DFT results

Nb2CN (P4/mmm) by PBEsol → density of electronic states g(E) within roughly 0.4 eV on either side of the Fermi level 0.415 states/eV per atom, total energy with respect to the Imma-ordered phase 13.83 meV atom⁻¹
La2LuAlO6 (C2/m), -2.4% uniaxial strain parallel to [010] by r2SCAN → electron band mass 1.14 m0
Ca6GaN5 (P63/mcm) by PBE → heat of formation -0.8 eV per atom
In2GaAs3 (Imm2) by PET-OMAD-S (machine-learned potential) (remark: without LO-TO splitting) → top zone-centre optical mode 243 cm^-1
Li6CoMnN4 (I222) by PET-OMat-S (machine-learned potential) → volume 9 Å³ per atom
LiInSe2 (Pna21), -3% (010) biaxial strain by CHGNet 0.3.0 (machine-learned potential) → total energy per atom referenced to zero strain 3.243 meV atom⁻¹, average in-plane normal stress (+ tensile, − compressive) -0.570 GPa
HfSO4, ultrathin sheet by revPBE → ionisation energy 4.8 eV
ZrWN2 (R-3m) by PBEsol → heat of formation -1.0 eV per atom
In2SeS (P-3m1), -3% (0001) biaxial strain by PET-OMAD-S+D3(BJ) (machine-learned potential) → total energy per atom referenced to zero strain 13.76 meV atom⁻¹, average in-plane normal stress (+ tensile, − compressive) -2.986 GPa
CaMn2Sb2 (P-3m1) by PBEsol (remark: without LO-TO splitting) → top zone-centre optical mode 233 cm^-1
Sr2NbTiO6 (P4/mmm), +3% (110) biaxial strain by PBEsol (remark: doubtful: the k-mesh, or the interpolation on it, may be too coarse) → density of electronic states g(E) within roughly 0.2 eV on either side of the Fermi level 0.202 states/eV per atom
MgIn2Se4 (I-42d) by LDA → calculated energy band gap 1.0 eV
GeTiN2 (R-3m) by r2SCAN (remark: doubtful) → density of electronic states g(E) within roughly 0.2 eV on either side of the Fermi level 0.129 states/eV per atom
ZrPtS2Se2 (P-3m1) by PBE+D3(BJ) → heat of formation -1.0 eV per atom
TaNb2Ru9 (P4/mmm) by PBE → heat of formation -0.2 eV per atom
Ruddlesden–Popper Li2SrTa2O7 (I4/mmm), +2.4% (001) biaxial strain by PBE → minimum optical phonon frequency ω_min at the Γ point (imaginary modes negative) -105.0 cm^-1
Cu2Co2AsSb (P4mm) by PBEsol → total magnetic moment per atom 0.0 μB per atom
chalcopyrite MgSiP2, +1.6% strain along [001], no Poisson relaxation by PBEsol (remark: doubtful) → low-frequency dielectric constant 11
zinc-blende GaN (F-43m) by GW (G₀W₀@LDA) → calculated minimum direct energy gap 3.060 eV; vs lab value: band gap 3.3 eV (zincblende, direct)
Li2GeS3 (Cc) by PBE → volume 21 Å³ per atom
La2Bi (I4/mmm), +2.25% (001) biaxial strain by PBEsol → volume 34 Å³ per atom
Ti4VC5 (R-3m) by GFN1-xTB (tight binding) → bulk elastic modulus 264 GPa
HgZnSe2 (P3m1), [11-20], [1-100] shear strain component = +3% by PBEsol → ⟨dNN⟩ 2.500 angstrom, shortest Se–neighbor distance in the first coordination shell 2.442 angstrom, distance from selenium to the furthest atom in its first coordination sphere 2.629 angstrom
TaMoAs2Cl2 (Cm), +1.2% uniaxial strain parallel to [001] by PBE+D3(BJ) → density of electronic states g(E) within roughly 0.2 eV on either side of the Fermi level 0.492 states/eV per atom, total energy per atom referenced to zero strain 1.100 meV atom⁻¹, σ (uniaxial, tension positive) 1.884 GPa